B2GP-PLYP-D3(BJ)//ωB97X-D3(BJ) run on the gas-phase dissociative ionization e⁻ + PO2Cl → PO2⁺ + Cl + 2 e⁻ (remark: not checked against measurements) finished: thermochemical onset at 0 K = 14.10 eV
PBE0-D3(BJ)//ωB97X-D3(BJ) run on gas-phase ion-pair formation e⁻ + Zr(NMe2)2(OH) → Zr(NMe2)(OH)⁺ + NMe2⁻ + e⁻ (remark: not checked against measurements) finished: thermochemical onset at 0 K = 9.09 eV
B2GP-PLYP-D3(BJ)//ωB97X-D3(BJ) run on reaction SiCl(OH)(g) + e⁻ → Si(OH)(g) + Cl⁻(g) (remark: not checked against measurements) finished: thermochemical onset at 0 K = 1.07 eV
B2GP-PLYP-D3(BJ)//ωB97X-D3(BJ) run on gas-phase dissociative ionization e⁻ + NiCl2(py) → NiCl2 + pyridine⁺ + 2 e⁻, py: pyridine (remark: not checked against measurements) finished: thermochemical onset at 0 K = 10.63 eV
r2SCAN-D4//ωB97X-D3(BJ) run on gas-phase ion-pair formation e⁻ + SiF2(SMe) → SiF2⁺ + SMe⁻ + e⁻ (remark: not checked against measurements) finished: thermochemical onset at 0 K = 10.66 eV
CCSD(T)//ωB97X-D3(BJ) run on gas-phase dissociative electron attachment e⁻ + Si(nBu)Cl2 → Si(nBu)Cl⁻ + Cl (remark: not checked against measurements) finished: thermochemical onset at 0 K = 2.42 eV
PBE0-D3(BJ)//ωB97X-D3(BJ) run on Cl-atom loss on electron ionization of gaseous GaCl2I (products: GaClI⁺ + Cl + 2 e⁻) (remark: not checked against measurements) finished: thermochemical onset at 0 K = 11.74 eV
ωB97M-V//ωB97X-D3(BJ) run on reaction Si(SiH3)F2(g) + e⁻ → SiF2(g) + SiH3⁺(g) + 2e⁻ (remark: not checked against measurements) finished: thermochemical onset at 0 K = 9.02 eV
r2SCAN-D4//ωB97X-D3(BJ) run on gas-phase dissociative ionization e⁻ + GeH3(vinyl) → GeH2(vinyl)⁺ + H + 2 e⁻ (remark: not checked against measurements) finished: thermochemical onset at 0 K = 10.63 eV
r2SCAN-D4//ωB97X-D3(BJ) run on the gas-phase dissociative electron attachment e⁻ + W(iPr)Cl5 → WCl5 + iPr⁻ (remark: not checked against measurements) finished: thermochemical onset at 0 K = 1.19 eV
PBE0-D3(BJ)//ωB97X-D3(BJ) run on gas-phase DEA pathway of MnI(CO)5 with MnI(CO)4⁻ as the ionic fragment and CO as the neutral fragment (remark: not checked against measurements) finished: thermochemical onset at 0 K = -1.21 eV
ωB97M-V//ωB97X-D3(BJ) run on the gas-phase dissociative ionization e⁻ + ZrCl2Br2 → ZrCl2Br + Br⁺ + 2 e⁻ (remark: not checked against measurements) finished: thermochemical onset at 0 K = 15.79 eV
PBE0-D3(BJ)//ωB97X-D3(BJ) run on the gas-phase dissociative ionization e⁻ + Hf(NEt2)2 → Hf(NEt2) + NEt2⁺ (rearranged) + 2 e⁻ (remark: not checked against measurements) finished: thermochemical onset at 0 K = 8.79 eV
r2SCAN-D4//ωB97X-D3(BJ) run on ionizing electron–IrH(PF3)2 collision in the gas phase that yields the IrH(PF3) cation, a neutral PF3 fragment and 2 free electrons (remark: not checked against measurements) finished: thermochemical onset at 0 K = 10.10 eV
PBE0-D3(BJ)//ωB97X-D3(BJ) run on the gas-phase dissociative ionization e⁻ + BrNO → NBr + O⁺ + 2 e⁻ (remark: not checked against measurements) finished: thermochemical onset at 0 K = 19.22 eV
r2SCAN-D4//ωB97X-D3(BJ) run on gas-phase dissociative ionization e⁻ + Si(vinyl)Cl → Si(vinyl) + Cl⁺ + 2 e⁻ (remark: not checked against measurements) finished: thermochemical onset at 0 K = 17.46 eV
B2GP-PLYP-D3(BJ)//ωB97X-D3(BJ) run on gas-phase dissociative electron attachment e⁻ + HfCp2H2 → HfCpH2⁻ + Cp (remark: not checked against measurements; a ground state's spin is unsure) finished: thermochemical onset at 0 K = 4.65 eV
B2GP-PLYP-D3(BJ)//ωB97X-D3(BJ) run on the gas-phase dissociative electron attachment e⁻ + Zn(OEt)2 → Zn(OEt) + OEt⁻ (remark: not checked against measurements) finished: thermochemical onset at 0 K = 1.96 eV
PBE0-D3(BJ)//ωB97X-D3(BJ) run on the gas-phase dissociative ionization e⁻ + MgCpH → MgH + Cp⁺ + 2 e⁻ (remark: not checked against measurements) finished: thermochemical onset at 0 K = 11.78 eV
PBE0-D3(BJ)//ωB97X-D3(BJ) run on H-atom loss on electron ionization of gaseous IrHCl2 (products: IrCl2⁺ + H + 2 e⁻) (remark: not checked against measurements) finished: thermochemical onset at 0 K = 12.47 eV
PBE0-D3(BJ)//ωB97X-D3(BJ) run on gas-phase dissociative ionization e⁻ + AlH2(hmds) → AlH(hmds)⁺ (rearranged) + H + 2 e⁻, hmds: bis(trimethylsilyl)amido (remark: not checked against measurements) finished: thermochemical onset at 0 K = 8.99 eV
B2GP-PLYP-D3(BJ)//ωB97X-D3(BJ) run on reaction SiClBrI2(g) + e⁻ → SiClI2⁻(g) + Br(g) (remark: not checked against measurements) finished: thermochemical onset at 0 K = 0.55 eV
CCSD(T)//ωB97X-D3(BJ) run on gas-phase dissociative electron attachment e⁻ + AlMe2(OH) → AlMe2 + OH⁻ (remark: not checked against measurements) finished: thermochemical onset at 0 K = 3.88 eV
CCSD(T)//ωB97X-D3(BJ) run on gas-phase dissociative ionization e⁻ + SiMeCl2 → SiCl2⁺ + CH3 + 2 e⁻ (remark: not checked against measurements) finished: thermochemical onset at 0 K = 11.62 eV